DFT results

When the O<sub>i</sub>-O<sub>i</sub> associate in beta-silicon nitride (-2 charge state, on the nitrogen site with 3 silicon neighbors between 1.73 and 1.74 Å) is calculated with r2SCAN, the q<sub>Bader</sub>(N) for one atom 1.4 Å from the defect center is -1.45 e, the mean Bader charge per atom for 2 Si atoms lying 1.7 Å from the defect center is 3.10 e, the q<sub>Bader</sub>(Si) for one atom 1.8 Å from the defect center is 3.13 e, the Bader atomic charge of a single nitrogen atom located 2.9 Å from the centre of the defect, ranked 3rd highest by value of 3 types at that distance is -2.33 e, the Bader charge of one N atom 2.9 Å from the defect center (2nd highest of 3 distinct values at that distance) is -2.27 e and the Bader atomic charge of a single nitrogen atom located 2.9 Å from the centre of the defect, ranked highest by value of 3 types at that distance is -1.60 e.